Computed values

Task: estimate the r2SCAN result for an O vacancy holding two H in amorphous In-Zn oxide (In:Zn = 1:3) (remark: a learned potential made the glass; not checked against measurements).
Answer: SD over sites of the lowest one-hop barrier, H moving among the metal atoms, q = 0 0.23 eV

Q: What does r2SCAN on HSE06 geometries give for the H–vacancy complex (H_i–V_N) in h-boron nitride [P63/mmc, no. 194] (at the measured lattice, charge -1, spin 1/2, about Cs symmetry, nucleus: B with 1 H at 1.17 Å and 2 N at 1.43 Å, 2.64 Å from the atom with the most spin) (remark: in a test radical the isotropic part was over 25% off the all-electron value)?
A: The isotropic component of the boron-11 hyperfine interaction is 28.0 MHz and the axial part b of the boron-11 hyperfine tensor (where A∥ = a + 2b) is 2.69 MHz.

Task: estimate the r2SCAN result for polar orthorhombic (Pca21) HfO2 with Ni on 3.12% of the cation sites and compensating vacancies on 1.56% of the O sites (cell and ions relaxed to zero stress, single Hf31NiO63 SQS cell, single-domain state, 1 along the long axis, 3 along P measured from the fluorite phase) (remark: not checked against measurements).
Answer: piezoelectric tensor component d33 -1.4 pm/V, piezoelectric tensor component d31 -3.5 pm/V, piezoelectric tensor component d32 -1.8 pm/V, piezoelectric tensor component d15 -3.3 pm/V, piezoelectric tensor component d24 6.5 pm/V and d33,f of a substrate-clamped film along the c axis -2.90 pm/V

Task: estimate the PBEsol + Landauer transport result for the fcc Cu(111)/bcc Mo(110)/fcc Cu(111) sandwich with 4 atomic layers of Mo (bottom-up layer order, 10:8:10 surface meshes in the common cell, largest strain 1.1%, in-plane misorientation of close-packed rows 6° between layers 1 and 2 and 6° between layers 2 and 3, crystal axes of the two leads aligned) (remark: the same calculation in r2SCAN missed its lab check on sharp joins of pure metals; an idealized interface).
Answer: areal resistance 1.34 fΩ m², mean electron reflection probability 59.8 % and ballistic Landauer conductance per unit area 0.4459 ×10¹⁵ S/m²

Q: What does HSE06 on r2SCAN+rVV10 geometries give for polar orthorhombic (Pca21) Hf0.5Zr0.5O2 with Mg on 3.12% of the cation sites and compensating vacancies on 1.56% of the O sites (clamped to the polar phase's (111) plane at +1% biaxial strain, in its own lowest orientation, one quasi-random Zr16Hf15MgO63 cell) (remark: not checked against measurements)?
A: The calculated electronic band gap (counting any defect levels) is 5.24 eV.

Q: What does ωB97M-V//ωB97X-D3(BJ) give for gaseous Co(CO)3(NO) (name: tricarbonyl(nitrosyl)cobalt) (remark: spin-contaminated)?
A: The positive-ion energy change on relaxing from the neutral's geometry is -0.65 eV and the E(anion//anion) − E(anion//neutral) is -0.51 eV.

Q: What does DD-RSH-CAM give for interstitial Fe in molybdenite (molybdenum disulfide) [P63/mmc, no. 194]?
A: The nearest-neighbor Fe-S distance (charge state +2) is 2.46 Å and the nearest-neighbor Fe-S distance (charge state -1) is 2.22 Å.

Q: What does r2SCAN give for a Si vacancy in the core of the 30° partial dislocation of Shockley type in silicon [Fd-3m, no. 227] (Burgers vector 1/6⟨112⟩, line along ⟨110⟩, glide plane (111), core structure: glide set, with its core atoms paired along the line, one defect per 15.4 Å of line)?
A: The defect-induced volume change upon relaxation in the bulk, charge 0 is -21.2 Å3.

Task: estimate the r2SCAN+rVV10 result for the reaction Ru(tmm)(CO)3 → Ru(tmm)(CO)2* + CO (Ru(tmm)(CO)3 = tricarbonyl(trimethylenemethane)ruthenium) on w-CoO(0001) with a bridging OH density of 5.7 × 10¹⁴ cm⁻² (Co native oxide model) (lateral cell area: 1.40 nm²).
Answer: d(Ru–O) of the new bond in the product 2.23 Å

Task: estimate the DD-r2SCAN result for interstitial Ge in germanium-I (spin-polarized, total moment 0 μB at charge state +2 and 1 μB at charge state +1) (remark: one charge is never the lowest (negative U); one vibration describes it poorly; such values missed their lab check).
Answer: Huang–Rhys factor in charge state +2, starting from the geometry of charge state +1 59, accepting-mode phonon energy ħΩ for charge state +2, along the +2/+1 configuration coordinate 17 meV and accepting-mode phonon energy ħΩ for charge state +1, along the +2/+1 configuration coordinate 10 meV

Q: What does r2SCAN+rVV10//rev-vdW-DF2 give for the reaction Mo((CH3)3CN)2(N(CH3)2)2(g) + 6 N2H4(g) → Mo(s) + 12 HCN(g) + 21 H2(g) + 2 N2(g) (remark: this method missed its lab check, putting depositions too far uphill)?
A: The electronic contribution to the reaction energy is 22.71 eV, the Gibbs free energy of reaction at 200 °C and 1 bar partial pressure of each gas is -0.87 eV, the Gibbs free energy of reaction at 300 °C and 1 bar partial pressure of each gas is -4.65 eV and the Gibbs free energy of reaction at 400 °C and 1 bar partial pressure of each gas is -8.49 eV.

Task: estimate the ωB97M-V//ωB97X-D3(BJ) result for the gas-phase dissociative ionization e⁻ + AlH(NH3) → AlH + NH3⁺ + 2 e⁻ (remark: not checked against measurements).
Answer: 0 K thermochemical limit for the reaction 10.60 eV

Task: estimate the B2GP-PLYP-D3(BJ)//ωB97X-D3(BJ) result for the gas-phase dissociative ionization e⁻ + Mo(CO)5(PMe3) → Mo(CO)4(PMe3) + CO⁺ + 2 e⁻ (remark: not checked against measurements).
Answer: 0 K thermochemical limit for the reaction 15.84 eV

Task: estimate the HSE06 ΔSCF result for a Si atom (bonded to 3 O at 1.63 to 1.64 Å and 1 Si at 2.42 Å; 1.4 Å from the defect's centre; 3.9 Å into the amorphous SiO2 from the interface) at an O vacancy (charge 0; 3.1 Å into the amorphous SiO2 from the interface) in a stack of SiO2 on (001) silicon (remark: atoms' shifts narrowly missed their lab check; one small model of the interface; the frozen core made Si's shifts 12% too large in test molecules; includes this model's interface dipole).
Answer: ΔE_B(Si 2p) referenced to the mean E_B inside the Si without the defect 3.40 eV

Task: estimate the PBE0-D3(BJ)//ωB97X-D3(BJ) result for the gas-phase dissociation Si(nPr)(OMe)2 → Si(nPr)(OMe) + OCH3 (remark: not checked against measurements).
Answer: bond dissociation energy at 0 K 3.33 eV

Task: estimate the RPBE-D3(0) on r2SCAN+rVV10 geometries result for one CH4 molecule on free-standing graphene with a six-atom hole (one ring) whose 6 rim atoms are replaced by O (remark: r2SCAN+rVV10 missed its lab check on the few such cases measured; partly strain, at r2SCAN+rVV10's lattice constant).
Answer: energy of the penetration transition state with respect to the free gas 0.93 eV and diffusion barrier through the sheet, starting from the physisorption site 1.07 eV